| Formula | System | Functional | Remark | Thermochemical threshold energy at 0 K [eV] |
|---|---|---|---|---|
| gas-phase ion-pair formation e⁻ + AlMe(SH) → Al(SH)⁺ + CH3⁻ + e⁻ | - | ωB97M-V//ωB97X-D3(BJ) | not checked against measurements | 10.09 |
| gas-phase dissociative electron attachment e⁻ + Ga(hfac) → Ga + hfac⁻ | hfac: hexafluoroacetylacetonato | r2SCAN-D4//ωB97X-D3(BJ) | not checked against measurements | 0.59 |
| gas-phase dissociative ionization e⁻ + FeCp(OH) → Fe(OH) + Cp⁺ + 2 e⁻ | - | r2SCAN-D4//ωB97X-D3(BJ) | not checked against measurements; a ground state's spin is unsure | 11.79 |
| gas-phase dissociative electron attachment e⁻ + GaMeF2 → GaMeF⁻ + F | - | PBE0-D3(BJ)//ωB97X-D3(BJ) | not checked against measurements | 3.78 |
| ion-pair dissociation of gaseous SbI into Sb⁺ and I⁻ by electron impact | - | B2GP-PLYP-D3(BJ)//ωB97X-D3(BJ) | not checked against measurements; an atom's spin-orbit lowering may be too small | 7.79 |
| electron-induced loss of a singly charged iodine cation from gas-phase GeClI2 leaving neutral GeClI and 2 free electrons | - | ωB97M-V//ωB97X-D3(BJ) | not checked against measurements | 11.14 |
| gas-phase ion-pair formation e⁻ + IrCp(cod) → Ir(cod)⁺ + Cp⁻ + e⁻ | cod: 1,5-cyclooctadiene | PBE0-D3(BJ)//ωB97X-D3(BJ) | not checked against measurements | 8.99 |
| the gas-phase dissociative electron attachment e⁻ + In(NEtMe)2 → In(NEtMe) + NEtMe⁻ | - | r2SCAN-D4//ωB97X-D3(BJ) | not checked against measurements | 0.17 |
| electron-induced loss of a singly charged oxygen cation from gas-phase MoOF4 leaving neutral MoF4 and 2 free electrons | - | PBE0-D3(BJ)//ωB97X-D3(BJ) | not checked against measurements | 19.46 |
| electron-induced loss of a singly charged fluorine cation from gas-phase TaF(NH2) leaving neutral Ta(NH2) and 2 free electrons | - | B2GP-PLYP-D3(BJ)//ωB97X-D3(BJ) | not checked against measurements; a ground state's spin is unsure; spin-contaminated | 23.91 |
| gas-phase dissociative ionization e⁻ + SiH(NHtBu)2 → Si(NHtBu)2⁺ + H + 2 e⁻ | - | PBE0-D3(BJ)//ωB97X-D3(BJ) | not checked against measurements | 8.96 |
| gas-phase dissociative ionization e⁻ + P(OMe) → P⁺ + OCH3 + 2 e⁻ | - | PBE0-D3(BJ)//ωB97X-D3(BJ) | not checked against measurements | 13.73 |
| the gas-phase dissociative ionization e⁻ + OsMe2 → OsMe + CH3⁺ + 2 e⁻ | - | PBE0-D3(BJ)//ωB97X-D3(BJ) | not checked against measurements | 12.73 |
| gas-phase electron-impact dissociative ionization e + InFI2 → InI2⁺ + F + 2e | - | B2GP-PLYP-D3(BJ)//ωB97X-D3(BJ) | not checked against measurements | 11.70 |
| loss of F⁻ from SnF2Cl on gas-phase electron attachment to leave neutral SnFCl | - | ωB97M-V//ωB97X-D3(BJ) | not checked against measurements | -0.59 |
| F atom elimination from MoHF3 upon gas-phase electron capture to leave the MoHF2⁻ anion | - | ωB97M-V//ωB97X-D3(BJ) | not checked against measurements | 3.85 |
| loss of neutral NH2 on electron ionization of gas-phase Mo(NH2) to leave Mo⁺ and 2 free electrons | - | B2GP-PLYP-D3(BJ)//ωB97X-D3(BJ) | not checked against measurements; a structure keeps a stray imaginary mode | 9.74 |
| gas-phase electron-impact dissociative ionization e + SiHF2I → SiF2I⁺ + H + 2e | - | ωB97M-V//ωB97X-D3(BJ) | not checked against measurements | 12.03 |
| the gas-phase dissociative ionization e⁻ + ZnEt(vinyl) → ZnEt + C2H3⁺ + 2 e⁻ | - | ωB97M-V//ωB97X-D3(BJ) | not checked against measurements | 11.87 |
| gas-phase dissociative electron attachment e⁻ + GaMe3(OMe2) → GaMe2(OMe2) + CH3⁻ | - | r2SCAN-D4//ωB97X-D3(BJ) | not checked against measurements | 3.19 |
| electron-induced loss of a singly charged fluorine cation from gas-phase SnHF leaving neutral SnH and 2 free electrons | - | ωB97M-V//ωB97X-D3(BJ) | not checked against measurements | 22.35 |
| loss of O⁻ from ZrO(OH) on gas-phase electron attachment to leave neutral Zr(OH) | - | r2SCAN-D4//ωB97X-D3(BJ) | not checked against measurements | 6.45 |
| the gas-phase dissociative electron attachment e⁻ + MeCH=NH → CH3CNH + H⁻ | parent molecule: ethanimine | ωB97M-V//ωB97X-D3(BJ) | not checked against measurements | 3.28 |
| loss of H⁻ from Si2HCl5 on gas-phase electron attachment to leave neutral Si(SiCl3)Cl2 | parent molecule: pentachlorodisilane | PBE0-D3(BJ)//ωB97X-D3(BJ) | not checked against measurements | 2.94 |
| EI fragmentation pathway InS + e⁻ → In⁺ + S + 2e⁻ (gas phase) | - | r2SCAN-D4//ωB97X-D3(BJ) | not checked against measurements | 9.13 |
| Cl atom elimination from ZrCl(OH)2 upon gas-phase electron capture to leave the Zr(OH)2⁻ anion | - | r2SCAN-D4//ωB97X-D3(BJ) | not checked against measurements | 5.05 |
| gas-phase ion-pair formation e⁻ + SnH(NMe2) → SnH⁺ + NMe2⁻ + e⁻ | - | ωB97M-V//ωB97X-D3(BJ) | not checked against measurements | 9.45 |
| loss of a neutral Sn atom on electron ionization of gaseous Sn(SiH3) to leave SiH3⁺ and 2 free electrons | - | CCSD(T)//ωB97X-D3(BJ) | not checked against measurements; an atom's spin-orbit lowering may be too small | 10.21 |
| the gas-phase dissociative ionization e⁻ + Fe(CO)4(NH3) → Fe(CO)4⁺ + NH3 + 2 e⁻ | - | B2GP-PLYP-D3(BJ)//ωB97X-D3(BJ) | not checked against measurements; the double hybrid and the other functionals disagree; a ground state's spin is unsure | 9.84 |
| the gas-phase dissociative electron attachment e⁻ + i-C3F7CN → (CF3)2CCN + F⁻ | parent molecule: heptafluoroisobutyronitrile | PBE0-D3(BJ)//ωB97X-D3(BJ) | not checked against measurements | 0.70 |
| the gas-phase ion-pair formation e⁻ + SiHF2 → SiHF⁺ + F⁻ + e⁻ | - | r2SCAN-D4//ωB97X-D3(BJ) | not checked against measurements | 11.42 |
| gas-phase dissociative electron attachment e⁻ + dmap → (CH3)2NCH2CHO + CH3⁻ | parent molecule: 1-dimethylamino-2-propoxyl radical | r2SCAN-D4//ωB97X-D3(BJ) | not checked against measurements | 0.76 |